Simulation summary

underdense amorphous InGaZnO₄ of density 5.24 g/cm³, Ga atom (neighbours O at 1.87, 1.90, 1.92, 1.93 and 1.98 Å; nearest metal Ga at 2.70 Å; 4.94 Å from the defect) at an O vacancy (charge +1; the missing O was bonded to 1 In, 1 Ga and 1 Zn; nearest metals In at 2.3 Å, Zn at 2.6 Å, Zn at 2.8 Å, Ga at 2.9 Å and In at 3.1 Å) | LAK on r2SCAN geometries (remark: not checked against measurements; a learned potential made the glass; it may ionize in a larger cell; the isotropic part lacks core polarization; this form is never the stable one in HSE06) | ⁶⁹Ga isotropic HFC constant 84.9 MHz | ⁶⁹Ga principal HFCC (smallest in magnitude) 82.0 MHz | principal ⁶⁹Ga hyperfine coupling constant of intermediate magnitude 82.2 MHz | principal ⁶⁹Ga hyperfine coupling constant of largest magnitude 90.4 MHz
amorphous In-Ga-Zn oxide (In:Ga:Zn = 1:2:1), Ga atom (neighbours O at 1.82, 1.85, 1.86 and 1.86 Å; nearest metal Zn at 2.81 Å; 2.31 Å from the defect) at interstitial H (charge 0; as H on metal; nearest metals Zn at 1.7 Å, Ga at 2.3 Å, Ga at 2.6 Å, Ga at 2.9 Å and Ga at 3.0 Å) | HSE06 on r2SCAN geometries (remark: a learned potential made the glass; this method's Ga and In couplings were 30 to 70% too small in two measured radicals; the isotropic part lacks core polarization; this form is never the stable one in HSE06) | ⁶⁹Ga isotropic HFC constant -60.5 MHz | ⁶⁹Ga principal HFCC (smallest in magnitude) -59.0 MHz | principal ⁶⁹Ga hyperfine coupling constant of intermediate magnitude -60.9 MHz | principal ⁶⁹Ga hyperfine coupling constant of largest magnitude -61.6 MHz
amorphous Ga-Zn-O with Ga:Zn = 1:1, Ga atom (neighbours O at 1.85, 1.91 and 1.92 Å; nearest metal Ga at 2.91 Å; 1.83 Å from the defect) with the most spin in its sphere at an O vacancy (charge +1; the missing O was bonded to 1 Ga and 3 Zn; nearest metals Ga at 1.8 Å, Zn at 2.1 Å, Zn at 2.7 Å, Ga at 2.8 Å and Zn at 3.1 Å) | LAK on r2SCAN geometries (remark: not checked against measurements; a learned potential made the glass; the isotropic part lacks core polarization; this form is never the stable one in HSE06) | ⁶⁹Ga isotropic HFC constant 3037 MHz | ⁶⁹Ga principal HFCC (smallest in magnitude) 2953 MHz | principal ⁶⁹Ga hyperfine coupling constant of intermediate magnitude 2955 MHz | principal ⁶⁹Ga hyperfine coupling constant of largest magnitude 3203 MHz
amorphous Ga-Zn oxide (Ga:Zn = 5:1), Ga atom (neighbours O at 1.82, 1.84, 1.85 and 1.88 Å; nearest metal Zn at 2.91 Å; 4.97 Å from the defect) at an O vacancy holding two H (charge +1; as one H on metal and a hydroxyl; the missing O was bonded to 3 Ga; nearest metals Ga at 1.8 Å, Ga at 1.9 Å, Ga at 2.3 Å, Zn at 2.8 Å and Ga at 3.0 Å) | LAK on r2SCAN geometries (remark: not checked against measurements; a learned potential made the glass; the isotropic part lacks core polarization; this form is never the stable one in HSE06) | ⁶⁹Ga isotropic HFC constant 94.0 MHz | ⁶⁹Ga principal HFCC (smallest in magnitude) 91.0 MHz | principal ⁶⁹Ga hyperfine coupling constant of intermediate magnitude 91.0 MHz | principal ⁶⁹Ga hyperfine coupling constant of largest magnitude 99.0 MHz
amorphous 1:3:2 indium-gallium-zinc oxide, Ga atom (neighbours O at 1.83, 1.86 and 1.86 Å; nearest metal Ga at 3.11 Å; 1.57 Å from the defect) with the most spin in its sphere at an O vacancy (charge +1; the missing O was bonded to 2 Ga and 1 Zn; nearest metals Ga at 1.6 Å, Zn at 1.9 Å, Ga at 2.5 Å, Ga at 3.0 Å and In at 3.5 Å) | LAK on r2SCAN geometries (remark: not checked against measurements; a learned potential made the glass; it may ionize in a larger cell; the isotropic part lacks core polarization; this form is never the stable one in HSE06) | ⁶⁹Ga isotropic HFC constant 2771 MHz | ⁶⁹Ga principal HFCC (smallest in magnitude) 2697 MHz | principal ⁶⁹Ga hyperfine coupling constant of intermediate magnitude 2698 MHz | principal ⁶⁹Ga hyperfine coupling constant of largest magnitude 2917 MHz
amorphous In-Ga-O with In:Ga = 1:5, Ga atom (neighbours O at 1.83 and 1.85 Å; H at 1.58 Å; nearest metal In at 3.11 Å; 1.58 Å from the defect) at an O vacancy holding one H (charge 0; as H on metal; the missing O was bonded to 3 Ga; nearest metals Ga at 1.8 Å, Ga at 2.1 Å, Ga at 2.3 Å, Ga at 3.2 Å and Ga at 3.3 Å) | r²SCAN (remark: not checked against measurements; a learned potential made the glass; it may ionize in a larger cell; this method's Ga and In couplings were 30 to 70% too small in two measured radicals; the isotropic part lacks core polarization; this form is never the stable one in HSE06) | ⁶⁹Ga isotropic HFC constant 721 MHz | ⁶⁹Ga principal HFCC (smallest in magnitude) 671 MHz | principal ⁶⁹Ga hyperfine coupling constant of intermediate magnitude 672 MHz | principal ⁶⁹Ga hyperfine coupling constant of largest magnitude 819 MHz
amorphous form of Ga₂O₃, Ga atom (neighbours O at 1.85, 1.85, 1.89 and 1.91 Å; nearest metal Ga at 2.99 Å; 4.38 Å from the defect) at an O vacancy (charge +1; the missing O was bonded to 3 Ga; nearest metals Ga at 1.8 Å, Ga at 1.9 Å, Ga at 2.6 Å, Ga at 3.1 Å and Ga at 3.5 Å) | LAK on r2SCAN geometries (remark: not checked against measurements; a learned potential made the glass; the isotropic part lacks core polarization; this form is never the stable one in HSE06) | ⁶⁹Ga isotropic HFC constant 76.8 MHz | ⁶⁹Ga principal HFCC (smallest in magnitude) 72.9 MHz | principal ⁶⁹Ga hyperfine coupling constant of intermediate magnitude 73.4 MHz | principal ⁶⁹Ga hyperfine coupling constant of largest magnitude 84.2 MHz
amorphous In-Ga-O with In:Ga = 1:1, Ga atom (neighbours O at 1.87, 1.88 and 1.91 Å; nearest metal Ga at 3.19 Å; 1.82 Å from the defect) with the most spin in its sphere at an O vacancy (charge +1; the missing O was bonded to 3 In and 1 Ga; nearest metals Ga at 1.8 Å, In at 2.3 Å, In at 2.6 Å, In at 2.7 Å and Ga at 3.6 Å) | LAK on r2SCAN geometries (remark: not checked against measurements; a learned potential made the glass; the isotropic part lacks core polarization; this form is never the stable one in HSE06) | ⁶⁹Ga isotropic HFC constant 2450 MHz | ⁶⁹Ga principal HFCC (smallest in magnitude) 2380 MHz | principal ⁶⁹Ga hyperfine coupling constant of intermediate magnitude 2382 MHz | principal ⁶⁹Ga hyperfine coupling constant of largest magnitude 2587 MHz